Calculated properties

At the DFT-r2SCAN level, Sn7BeRu4 (Cm, monoclinic) (short dopant–dopant distance) shows a density of states within about 0.4 eV of the Fermi energy of 0.547 states/eV per atom. According to DFT-PBEsol, Tl2MnBr6 (Fm-3m) (remark: doubtful) has a direction-averaged hole mass mh (harmonic mean) of 1.019 m_0. According to DFT-HSE06, Cd2MgSSe2(11-20) (P3m1, trigonal) (3.9 Å thick film) has an ionisation energy of 6.5 eV. According to r²SCAN+D3(BJ), a substitutional N impurity at the S site in 2H-SnS2 (on 1 of 18 sublattice sites) (remark: doubtful) has a substitution energy E_sub of 2.8 eV. At the DFT-r2SCAN level, a neutral Ga-on-Te antisite defect (site 6 of 6) in a sheet of Ga2InTe3 (36-atom supercell, referenced to the pure elements) shows a defect formation enthalpy ΔHf of 3.1 eV. At the DFT-HSE06 level, SnNi2Y2(010) (Immm, orthorhombic) (8.3 Å thick film) shows a density of states within about 0.2 eV of the Fermi energy of 0.602 states/eV per atom. At the DFT-PBEsol level, Ir2Ti(010) (Cmmm, orthorhombic) (17.7 Å thick film) shows a WF of 5.1 eV. According to PET-OMat-S+D3(BJ) (machine-learned potential), neutral interstitial Ga in GaIn3TeSe3 (Pmn2_1, orthorhombic) (32-atom supercell, referenced to the pure elements) has a defect formation enthalpy ΔHf of 0.6 eV. According to DFT-PBEsol, NiCoW2(010) (C2/m, monoclinic) (5.5 Å thick film) has a WF of 4.1 eV. According to PET-OMat-S (machine-learned potential), SnCoFeCuGe (Pmma, orthorhombic) has a Debye temperature from elastic constants of 391.9 K. According to DFT-HSE06, Na substituting for Si in zinc-blende SiGe (F-43m) (1 in 27) has a maximum spin magnetic moment on a single atom of 0.117 μB. According to r²SCAN+rVV10, a sheet of NiPSe3 (C2/m) (1 layer) (remark: not the ground state) has a CBM depth below vacuum of 4.7 eV. According to DFT (LDA), NbTiSi4(001) (C2/m, monoclinic) (14.3 Å thick film) has a WF of 4.5 eV. According to DFT-HSE06, BeAg2SnTe4 (I-42m) (remark: doubtful) has a calculated VBM–CBM gap of 0.3 eV. At the DFT-r2SCAN level, cotunnite PbCl2(001) (14.9 Å thick film) shows a calculated Eg^dir of 3.339 eV. Measurements on bulk PbCl2 (orthorhombic, Pnma) find a band gap of 4.88 eV (298 K). According to MS-B86bl, a neutral Rb vacancy defect in Rb2TeO4 (I4/mmm, tetragonal) (calculated in a cell of 35 atoms) has a M_tot per cell of 1 μB and a maximum spin magnetic moment on a single atom of 0.058 μB. According to DFT-HSE06, a neutral Ti-on-Au antisite defect (next to 8 Au, 2 Ti and 2 Zr) in Au6TiZr (C2/m, monoclinic) (32-atom supercell, referenced to the pure elements) (remark: doubtful: it includes the strain energy of another functional's geometry) has a defect formation enthalpy ΔHf of 0.2 eV. According to r²SCAN+D3(BJ), a substitutional Al impurity at the Sn site (site 4 of 6) in Sn2GeSi (Pm, monoclinic) (on 1 of 12 sublattice sites) has a substitution energy E_sub of 0.1 eV. According to DFT-PBEsol, a neutral N vacancy defect in U2N2Te (P-3m1, trigonal) (calculated in a cell of 30 atoms) has a density of states within about 0.4 eV of the Fermi energy of 1.962 states/eV per atom, a spin polarization near the Fermi level of 68.73 %, a M_tot per cell of 24.33 μB and a maximum spin magnetic moment on a single atom of 1.642 μB. At the DFT-r2SCAN level, a neutral interstitial Li atom in CrIn2ScS6 (R3, rhombohedral) (calculated in a cell of 40 atoms) shows a M_tot per cell of 13 μB and a maximum spin magnetic moment on a single atom of 3.015 μB. According to DFT-r2SCAN, a substitutional C impurity at the Si site in hexagonal WSi2 (P6_222, hexagonal) (on 1 of 18 sublattice sites) has a cell parameter a of 4.570 angstrom, a length of lattice vector c of 6.541 angstrom, an avg. dopant–NN distance (10 neighbors) of 2.571 angstrom and a change in cell volume per atom of -1.413 %. At the PBEsol+D3(BJ) level, Sn4GeSSe9 (P1) shows a calculated energy gap between occupied and unoccupied states of 0.000 eV. According to PBEsol+D3, PbSnCdBeAs4 (I-4, tetragonal) (remark: doubtful: it includes the strain energy of another functional's geometry) has a ΔEf of 0.0 eV per atom. At the DFT-PBEsol level, the (100) surface of Li2SrAsH (Cmcm) (8.4 Å film) shows a CBM depth below vacuum of 2.3 eV.